Simulation summary

When Pt on Ta's site in ferroelectric LiTaO3 (space group R3c) is calculated with HSE06 hybrid DFT (remark: spin-orbit coupling matters here, and is left out; less sure for a partly filled d or f shell; a charge may not be stable; the host's gap is unsure), the transition level ε(1-/2-) measured from the VBM is 4.22 eV, the transition level ε(1-/2-) measured down from the CBM is 1.21 eV, the transition level ε(2-/3-) measured from the VBM is 4.42 eV and the transition level ε(2-/3-) measured down from the CBM is 1.01 eV. When a pair made of a Ti dopant on a Zr site and a Ca dopant on a Zr site in monoclinic zirconium(IV) oxide (space group P21/c) (in its lowest form at each charge) is calculated with r2SCAN meta-GGA (remark: the pair may not be bound; not checked against measurements), the transition level ε(2-/3-) measured from the VBM is 3.88 eV, the pressure coefficient of ε(-2/-3) − EV is 20 meV/GPa and the pressure coefficient of the depth of the (-2/-3) charge transition level below the conduction band edge is -20 meV/GPa. We ran r2SCAN meta-GGA on La on Hf's site in HfO2 (space group Pca21) (net spin 2 μB at charge +1 and 1 μB at charge 0, in a metastable form at charge 0) (remark: the same atoms are lower as another defect; the host itself traps this carrier about as well; this method missed its lab check) and found that its transition level ε(1+/0) measured from the VBM is 0.03 eV and its donor ionization energy (1+/0) is 4.91 eV. We ran HSE06 hybrid DFT on a Ni dopant on a La site in A-type lanthanum sesquioxide (net spin 1 μB at charge -2 and 0 μB at charge -3) (remark: it has rearranged away from the named sites) and found that its transition level ε(2-/3-) measured from the VBM is 4.48 eV and its transition level ε(2-/3-) measured down from the CBM is 0.76 eV. When a pair made of the C self-interstitial and Mg on a lattice site in diamond (carbon) (in its lowest form at each charge) is calculated with r2SCAN meta-GGA, the transition level ε(1-/2-) measured from the VBM is 3.92 eV, the pressure coefficient of ε(-1/-2) − EV is 2 meV/GPa and the pressure coefficient of the depth of the (-1/-2) charge transition level below the conduction band edge is 3 meV/GPa. When an As dopant on an O site in lead(II) zirconate (space group Pbam) (on the 4e site with 2 Zr + 2 Pb neighbours at a mean 2.33 Å) is calculated with G₀W₀@r2SCAN + r2SCAN relaxation energies (remark: the host's gap is unsure; not converged with the cell's size; not checked against measurements), the transition level ε(5+/4+) measured from the VBM is 1.98 eV. When a P dopant on an O site in beta-gallium sesquioxide (on the O site with 3 Ga neighbours at a mean 1.91 Å, net spin 0 μB at charge +1 and 1 μB at charge 0, in a metastable form at charge +1) is calculated with HISS (remark: one charge is never the lowest (negative U); this method missed its lab check), the transition level ε(1+/0) measured from the VBM is 3.76 eV and the donor ionization energy (1+/0) is 1.63 eV. When the F adatom on freestanding monolayer 2H-MoS2 under 2% biaxial tensile strain is calculated with HSE06 hybrid DFT (remark: such values missed their lab check), the transition level ε(1+/0) measured from the VBM is 0.88 eV, the donor ionization energy (1+/0) is 0.87 eV, the Fermi-level position of the +1/0 charge-state transition, with the vacuum level as zero is -5.40 eV, the acceptor ionization energy (0/1-) is 1.39 eV, the transition level ε(0/1-) measured down from the CBM is 0.37 eV and the Fermi-level position of the 0/-1 charge-state transition, with the vacuum level as zero is -4.89 eV. When a pair made of N on a lattice site and Al on a lattice site in diamond-cubic germanium (net spin 0 μB at charge 0 and 1 μB at charge -1) is calculated with r2SCAN meta-GGA (remark: one charge is never the lowest (negative U); this method missed its lab check), the acceptor ionization energy (0/1-) is 0.35 eV and the transition level ε(0/1-) measured down from the CBM is 0.10 eV. We ran r2SCAN meta-GGA on an Ir dopant on an In site in cubic indium monophosphide (space group F-43m) (in its lowest form at each charge) (remark: the spin is unsure) and found that its transition level ε(1+/0) measured from the VBM is 0.54 eV, its pressure coefficient of ε(+1/0) − EV is -8 meV/GPa and its pressure coefficient of the depth of the (+1/0) charge transition level below the conduction band edge is 93 meV/GPa. When a pair made of a Li dopant on a Zn site and a F dopant on an O site in indium gallium zinc oxide (space group P2/m) (with its cations ordered, on the O site with 3 In + 1 Zn neighbours at a mean 2.12 Å, net spin 1 μB at charge +1 and 0 μB at charge 0, in a metastable form at charge +1) is calculated with HISS (remark: this method missed its lab check), the transition level ε(1+/0) measured from the VBM is 0.72 eV and the donor ionization energy (1+/0) is 3.32 eV. We ran DD-RSH-CAM on interstitial Ru in luzonite-type Ga3AlAs4 (an ordered alloy) (remark: a lower state may be missing; less sure for a partly filled d or f shell; this method missed its lab check) and found that its transition level ε(1+/0) measured from the VBM is 0.63 eV and its donor ionization energy (1+/0) is 1.26 eV. We ran DD-r2SCAN on a pair made of an O vacancy and a La dopant on a Zr site in hafnium zirconate (space group Pc) (on the O site with 1 Hf + 2 Zr neighbours at a mean 2.11 Å, net spin 1 μB at charge +2 and 0 μB at charge +1) (remark: the host itself traps this carrier about as well) and found that its transition level ε(2+/1+) measured from the VBM is 0.79 eV and its transition level ε(2+/1+) measured down from the CBM is 5.55 eV. When an Os dopant on a Ti site in tetragonal strontium titanium trioxide (space group I4/mcm) (net spin 3 μB at charge +1 and 2 μB at charge 0) is calculated with r2SCAN meta-GGA (remark: depends on the cell's size; may include a distortion of the host itself; this method missed its lab check), the transition level ε(1+/0) measured from the VBM is 1.93 eV and the donor ionization energy (1+/0) is 0.37 eV. When interstitial P in Zn4SeS3 (space group P-43m) (an ordered alloy) is calculated with r2SCAN with HSE06 band edges (remark: a lower state may be missing; a charge may not be stable; the host's gap may be too narrow), the transition level ε(2+/1+) measured from the VBM is 0.49 eV and the transition level ε(2+/1+) measured down from the CBM is 2.54 eV. When an Al dopant on a C site in 4H-carborundum (on the hexagonal site of C, net spin 2 μB at charge +1 and 1 μB at charge 0) is calculated with HSE06 hybrid DFT (remark: the same atoms are lower as another defect; the spin is unsure), the transition level ε(1+/0) measured from the VBM is 1.34 eV and the donor ionization energy (1+/0) is 1.80 eV. When interstitial Au in cubic scandium sesquioxide is calculated with G₀W₀@r2SCAN + r2SCAN relaxation energies (remark: a lower state may be missing; spin-orbit coupling matters here, and is left out; less sure for a partly filled d or f shell; an unsure finite-size correction; the host's gap may be too narrow; not converged with the cell's size; not checked against measurements), the transition level ε(4+/3+) measured from the VBM is 0.60 eV and the transition level ε(3+/2+) measured from the VBM is 0.90 eV. When a Ru dopant on a Ti site in rhombohedral barium metatitanate is calculated with HSE06 hybrid DFT (remark: less sure for a partly filled d or f shell; the host's gap is unsure), the transition level ε(3+/2+) measured from the VBM is 0.35 eV, the transition level ε(3+/2+) measured down from the CBM is 3.81 eV, the transition level ε(2+/1+) measured from the VBM is 0.63 eV, the transition level ε(2+/1+) measured down from the CBM is 3.53 eV, the transition level ε(1+/0) measured from the VBM is 2.04 eV and the donor ionization energy (1+/0) is 2.12 eV. When interstitial Pt in diarsenic triselenide (space group C2/m) is calculated with HSE06 hybrid DFT (remark: a lower state may be missing; spin-orbit coupling matters here, and is left out; less sure for a partly filled d or f shell; this method missed its lab check), the transition level ε(2+/0) measured from the VBM is 0.46 eV, the transition level ε(2+/0) measured down from the CBM is 0.56 eV, the transition level ε(0/2-) measured from the VBM is 0.66 eV and the transition level ε(0/2-) measured down from the CBM is 0.36 eV. When Zr on Al's site in Ga7AlAs8 (space group F-43m) (an ordered alloy) is calculated with G₀W₀@r2SCAN + r2SCAN relaxation energies (remark: spin-orbit coupling matters here, and is left out; less sure for a partly filled d or f shell; not converged with the cell's size; not checked against measurements), the transition level ε(1+/0) measured from the VBM is 1.29 eV. We ran DD-r2SCAN on a pair made of an Al vacancy and a C dopant on a N site in wurtzite aluminium nitride (net spin 1 μB at charge +3 and 0 μB at charge +2) (remark: it has rearranged away from the named sites; the same atoms are lower as another defect; an unsure charge correction) and found that its transition level ε(3+/2+) measured from the VBM is 1.52 eV and its transition level ε(3+/2+) measured down from the CBM is 5.13 eV. When Br on Te's site in rhombohedral Bi2Te3 (space group R-3m) (on the 3a site with 6 Bi neighbours at a mean 3.27 Å) is calculated with HSE06 + a hydrogenic model with r2SCAN's band mass (remark: spin-orbit coupling matters here, and is left out; this method missed its lab check), the transition level ε(1+/0) measured from the VBM is 0.86 eV and the donor ionization energy (1+/0) is 0.00 eV. We ran HISS on an O dopant on an As site in zincblende gallium monoarsenide (net spin 1 μB at charge 0 and 0 μB at charge -1) (remark: one charge is never the lowest (negative U); this method missed its lab check) and found that its acceptor ionization energy (0/1-) is 1.15 eV and its transition level ε(0/1-) measured down from the CBM is 0.57 eV. Measurements on GaAs (F-43m) find a defect level below the conduction band of 825 meV (for O, deep acceptor, O on As site (EL-0)). We ran HSE06 on r2SCAN geometries on an extra Ti atom in fluorosilicate glass (SiOF) with 7% F (mean over cells' lowest sites) (remark: not checked against measurements; the glass is a bond-switching model) and found that its transition level ε(3+/2+) measured from the VBM is 0.95 eV, its transition level ε(2+/1+) measured from the VBM is 4.10 eV and its transition level ε(1+/0) measured from the VBM is 5.01 eV. We ran r2SCAN meta-GGA on a pair made of interstitial H and interstitial F in wurtzite gallium mononitride (net spin 1 μB at charge +1 and 0 μB at charge 0, in a metastable form at charge 0) (remark: the same atoms are lower as another defect; one charge would lose its carrier to a band; this method missed its lab check) and found that its transition level ε(1+/0) measured from the VBM is -0.17 eV and its donor ionization energy (1+/0) is 2.53 eV. We ran r2SCAN meta-GGA on P on Ge's site next to a vacancy of Si in zinc-blende SiGe (space group F-43m) (an ordered alloy, net spin 1 μB at charge 0 and 2 μB at charge -1) (remark: the spin is unsure; this method missed its lab check) and found that its acceptor ionization energy (0/1-) is 0.28 eV and its transition level ε(0/1-) measured down from the CBM is 0.49 eV. We ran DD-r2SCAN on a pair made of an O dopant on a N site and a B dopant on a Si site in β-trisilicon tetranitride (on the N site with 3 Si neighbours at a mean 1.74 Å, net spin 1 μB at charge -1 and 0 μB at charge -2, in a metastable form at charge -1) (remark: one charge is never the lowest (negative U); the pair isn't bound at some charges) and found that its transition level ε(1-/2-) measured from the VBM is 4.80 eV and its transition level ε(1-/2-) measured down from the CBM is 2.15 eV. We ran r2SCAN+rVV10 + spin-orbit coupling on the Ti adatom on freestanding monolayer 2H-WSe2 under 2% biaxial tensile strain (remark: such values missed their lab check) and found that its transition level ε(2+/1+) measured from the VBM is -0.41 eV, its transition level ε(2+/1+) measured down from the CBM is 1.58 eV, its Fermi-level position of the +2/+1 charge-state transition, with the vacuum level as zero is -5.58 eV, its transition level ε(1+/0) measured from the VBM is -0.23 eV, its donor ionization energy (1+/0) is 1.40 eV and its Fermi-level position of the +1/0 charge-state transition, with the vacuum level as zero is -5.40 eV. When a pair made of interstitial H and a Ga dopant on an Al site in α-aluminum(III) oxide (net spin 0 μB at charge -1 and 1 μB at charge -2) is calculated with HSE06 hybrid DFT, the transition level ε(1-/2-) measured from the VBM is 7.85 eV and the transition level ε(1-/2-) measured down from the CBM is 0.27 eV. We ran DD-PBE0 on r2SCAN geometries on Ir interstitial in a-La2O3 (mean over cells' lowest sites) (remark: not checked against measurements; a learned potential made the glass; charge or spin leaves the guest in some cells) and found that its transition level ε(1+/0) measured from the VBM is 3.59 eV. When a pair made of interstitial H and a P dopant on a Si site in sinoite (disilicon dinitride oxide) (in its lowest form at each charge) is calculated with DD-r2SCAN (remark: not checked against measurements), the transition level ε(0/2-) measured from the VBM is 6.28 eV, the pressure coefficient of ε(0/-2) − EV is 64 meV/GPa and the pressure coefficient of the depth of the (0/-2) charge transition level below the conduction band edge is 0 meV/GPa. We ran HSE06 on r2SCAN geometries on interstitial Ni in a-C:H (36 at.% H) (mean over cells' lowest sites) (remark: not checked against measurements; the glass is a bond-switching model) and found that its transition level ε(1+/0) measured from the VBM is 0.63 eV and its acceptor ionization energy (0/1-) is 2.95 eV.